Computed values

We ran HISS on a Si vacancy near the SiO2 interface on both polar faces of 4H-SiC (model 3) (3.2 Å from interface 1 toward the 4H-SiC bulk, Si face (0001) of 4H-SiC in contact with SiO2, C-coordinated site, CN = 4) (remark: one site in one model; shallow levels aren't counted; the defect moves or rebonds away from this site) and found that its equilibrium charge state for EF = E_VBM of 4H-SiC is 2 e and its q(EF = EC), 4H-SiC is -3 e.